{"compound": "TiSi2O6 glass", "system": "one He atom, at one cell's bottleneck, in a ring of 2 Ti, 4 Si and 6 O atoms, centred 2 Å from the nearest atom of the undisturbed glass, closest contact He to O 2.32 Å", "method": "rev-vdW-DF2 on r2SCAN+rVV10 geometries", "remark": "not checked against measurements; a learned potential made the glass", "permeation barrier (highest point on the lowest-barrier path through the glass, relative to the free gas) [eV]": 0.32}